When NaCmSe2 (R-3m) is calculated with r2SCAN+rVV10 shifted to the HSE06 gap, the computed blueshift of the absorption onset from the bandgap is 0.06 eV, the energy at which direct absorption first reaches 10 per micrometre is 3.03 eV, the optical absorption coefficient for vertical transitions at a wavelength of 589 nm is 0.00 per μm and the photovoltaic efficiency limit of a 0.5 μm film from direct optical transitions is 9.0 %. When PrSe6Tl3Y2 (C2/m) is calculated with r2SCAN+rVV10 shifted to the HSE06 gap (remark: 4f levels left out), the computed blueshift of the absorption onset from the bandgap is 1.03 eV, the energy at which direct absorption first reaches 10 per micrometre is 3.45 eV, the optical absorption coefficient for vertical transitions at a wavelength of 589 nm is 0.00 per μm and the photovoltaic efficiency limit of a 0.5 μm film from direct optical transitions is 4.8 %. When LiMnS2 (Pnnm) is calculated with r2SCAN shifted to the HSE06 gap, the computed blueshift of the absorption onset from the bandgap is 0.41 eV, the energy at which direct absorption first reaches 10 per micrometre is 1.93 eV, the optical absorption coefficient for vertical transitions at a wavelength of 589 nm is 33 per μm and the photovoltaic efficiency limit of a 0.5 μm film from direct optical transitions is 18.1 %. We ran r2SCAN+rVV10 shifted to the HSE06 gap on Cl4F2Rb2Ru (C2/m) and found that its computed blueshift of the absorption onset from the bandgap is 1.16 eV, its energy at which direct absorption first reaches 10 per micrometre is 3.53 eV, its optical absorption coefficient for vertical transitions at a wavelength of 589 nm is 0.00 per μm and its photovoltaic efficiency limit of a 0.5 μm film from direct optical transitions is 4.5 %. When CaMgPSbSr (Cmc21) is calculated with r2SCAN+rVV10 shifted to the HSE06 gap, the computed blueshift of the absorption onset from the bandgap is 0.18 eV, the energy at which direct absorption first reaches 10 per micrometre is 2.70 eV, the optical absorption coefficient for vertical transitions at a wavelength of 589 nm is 3.2 per μm and the photovoltaic efficiency limit of a 0.5 μm film from direct optical transitions is 23.9 %. We ran r2SCAN shifted to the HSE06 gap on Bi2GdLi2Na (P-3m1) and found that its computed blueshift of the absorption onset from the bandgap is 0.62 eV, its energy at which direct absorption first reaches 10 per micrometre is 1.29 eV, its optical absorption coefficient for vertical transitions at a wavelength of 589 nm is 48 per μm and its photovoltaic efficiency limit of a 0.5 μm film from direct optical transitions is 1.8 %. When MgO8Ti4 (P1) is calculated with r2SCAN+U shifted to the HSE06 gap, the computed blueshift of the absorption onset from the bandgap is 0.05 eV, the energy at which direct absorption first reaches 10 per micrometre is 1.60 eV, the optical absorption coefficient for vertical transitions at a wavelength of 589 nm is 17 per μm and the photovoltaic efficiency limit of a 0.5 μm film from direct optical transitions is 29.7 %. We ran r2SCAN shifted to the HSE06 gap on O4Sn3 (P42/mbc) and found that its computed blueshift of the absorption onset from the bandgap is 0.10 eV, its energy at which direct absorption first reaches 10 per micrometre is 3.09 eV, its optical absorption coefficient for vertical transitions at a wavelength of 589 nm is 0.00 per μm and its photovoltaic efficiency limit of a 0.5 μm film from direct optical transitions is 12.4 %. When AgRhBr4 (C2/m) is calculated with r2SCAN+rVV10 shifted to the HSE06 gap, the computed blueshift of the absorption onset from the bandgap is 0.61 eV, the energy at which direct absorption first reaches 10 per micrometre is 2.06 eV and the photovoltaic efficiency limit of a 0.5 μm film from direct optical transitions is 14.6 %. We ran r2SCAN+U shifted to the HSE06 gap on Tl2MnCrF6 (I4/mmm) and found that its computed blueshift of the absorption onset from the bandgap is 0.73 eV, its energy at which direct absorption first reaches 10 per micrometre is 5.51 eV, its optical absorption coefficient for vertical transitions at a wavelength of 589 nm is 0.00 per μm and its photovoltaic efficiency limit of a 0.5 μm film from direct optical transitions is 2.2 %. We ran r2SCAN shifted to the HSE06 gap on SrPuO2Cl (P21/m) and found that its computed blueshift of the absorption onset from the bandgap is 0.09 eV, its energy at which direct absorption first reaches 10 per micrometre is 2.56 eV, its optical absorption coefficient for vertical transitions at a wavelength of 589 nm is 0.00 per μm and its photovoltaic efficiency limit of a 0.5 μm film from direct optical transitions is 15.2 %. When BiIn4LiS8 (R3m) is calculated with r2SCAN shifted to the HSE06 gap, the computed blueshift of the absorption onset from the bandgap is 1.27 eV, the energy at which direct absorption first reaches 10 per micrometre is 2.91 eV, the optical absorption coefficient for vertical transitions at a wavelength of 589 nm is 1.4 per μm and the photovoltaic efficiency limit of a 0.5 μm film from direct optical transitions is 6.0 %.